α-cristobalite SiO2(101) with 4.9 single silanols per nm², reaction O-H* + SiMe3(NHSiMe3) + H2O → O-SiMe3* + SiMe3(NH2) + H2O (first ligand exchange), 1.63 nm² cell; rev-vdW-DF2//r2SCAN+rVV10 (remark: not checked against measurements); co-adsorption energy of both molecules before reaction, negative if bound: -1.49 eV; overall reaction energy ΔE (isolated reactants → isolated products): -0.71 eV; E_rxn at the preferred site among those considered (non-interacting reactants to non-interacting products): -0.78 eV; energy of the adsorbed products relative to the separated reactants, prior to desorption: -2.22 eV; E_des, both gas-phase products: 1.50 eV